Calculated properties

transition-state theory on rev-vdW-DF2//r2SCAN+rVV10 (no better than guessing on published processes) predicts that the initial uptake of WF6 after the inhibitor aniline (100 Pa; a layer with a one-molecule gap in each cell wherever it stays) on bare TiN(100) against amorphous SiO2 terminated by 4.1 OH per nm² (at 10 Pa precursor) (remark: this method missed its lab check on sticking probabilities; first steps on ideal surfaces, not a film's selectivity; one patch of a glass that a learned potential made; the slab has a lower form; this approach missed its lab check on selectivity; uptake on TiN(100) is rough) has a log10 of the uptake rate ratio, TiN(100) versus SiO2, 250 °C of 5.2, a log10 of the uptake rate ratio, TiN(100) versus SiO2, 400 °C of 4.4 and a log10 of the uptake rate ratio, TiN(100) versus SiO2, 550 °C of 3.9.